Simulation summary

amorphous InGaZnO4 of low density (5.53 g/cm³), In atom (bonded to 6 O at 2.06 to 2.60 Å), defect-free, quenched sample 2 | r²SCAN with semicore states (remark: such values missed their lab check, which had only other elements; a learned potential made the glass) | ¹¹⁵In quadrupolar coupling constant C_Q: -175 MHz